Computed values

Within DFT-PBEsol, Sc$_{4}$TiVCo$_{6}$ (C2/m, #12) is found to have a heat of formation of -0.3 eV per atom.

Within LAK, Pd3CuIn2 (P4/mmm) is found to have a heat of formation of -0.4 eV per atom.

BaSrSeTe (R3m, #160) was studied in SCAN, where its heat of formation equals -2.2 eV per atom.

Within RPA@PBEsol, VMnSi2 (F-43m) (remark: doubtful: it includes the strain energy of another functional's geometry) is found to have a heat of formation of 0.0 eV per atom.